| Compound | Space group | Case | Method | Result |
|---|---|---|---|---|
| cubic TiS2 | Fd-3m | (001) surface, 7.4 Å film | PBE | mean distance to the nearest neighbour 2.349 Å; distance between the film's outermost nuclei 5.324 Å; shortest distance between two atoms 2.310 Å |
| ordered Mg$_{0.5}$Zn$_{0.5}$O | #156 | (11$\bar{2}$0) surface plane, 6.6 Å film | PBE | mean distance to the nearest neighbour 1.928 Å; distance between the film's outermost nuclei 5.037 Å; shortest distance between two atoms 1.889 Å |
| NiCdSn$_2$ | #164 | (10$\bar{1}$0) surface plane, 14.6 Å film | PBEsol | mean distance to the nearest neighbour 2.612 Å; distance between the film's outermost nuclei 13.40 Å; shortest distance between two atoms 2.536 Å |
| Ir$_3$RhAs$_4$I$_4$ | - | sheet | PBEsol | mean distance to the nearest neighbour 2.537 Å; height between the outermost atoms 2.891 Å; lattice constant a 7.540 Å; mean distance from Rh to its 3 nearest neighbours 2.421 Å; mean distance from Ir to its 3 nearest neighbours 2.409 Å |
| TiPdSi$_2$ | #26 | (010) surface plane, 4.8 Å film | PBEsol | mean distance to the nearest neighbour 2.411 Å; distance between the film's outermost nuclei 3.965 Å; shortest distance between two atoms 2.350 Å |
| TaW$_2$N$_3$ | #189 | (10$\bar{1}$0) surface plane, 17.3 Å film | PBEsol | mean distance to the nearest neighbour 2.151 Å; distance between the film's outermost nuclei 15.62 Å; shortest distance between two atoms 2.033 Å |
| InGaSe2 | Pmn21 | sheet, 1 layer | PBE+D3(BJ) | mean distance to the nearest neighbour 2.510 Å; height between the outermost atoms 5.161 Å; lattice constant a 3.880 Å; lattice constant b 6.750 Å |
| ordered Ge$_{0.5}$Si$_{0.5}$O$_2$ | #20 | (110) surface plane, 10.0 Å film | PBEsol | mean distance to the nearest neighbour 1.661 Å; distance between the film's outermost nuclei 6.566 Å; shortest distance between two atoms 1.621 Å |
| MnP-type platinum monosilicide | - | (100) surface plane, 8.4 Å film | PBEsol | mean distance to the nearest neighbour 2.390 Å; distance between the film's outermost nuclei 7.336 Å; shortest distance between two atoms 2.352 Å |
| BGaAlP$_3$ | #44 | (010) surface plane, 5.4 Å film | PBEsol | mean distance to the nearest neighbour 2.164 Å; distance between the film's outermost nuclei 4.273 Å; shortest distance between two atoms 1.934 Å |
| Ti (titanium) | #225 | (111) surface plane, 9.5 Å film | PBE | mean distance to the nearest neighbour 2.766 Å; distance between the film's outermost nuclei 6.862 Å; shortest distance between two atoms 2.766 Å |
| FeSb | P63/mmc | (11-20) surface, 8.0 Å film | PBE | mean distance to the nearest neighbour 2.564 Å; distance between the film's outermost nuclei 6.181 Å; shortest distance between two atoms 2.502 Å |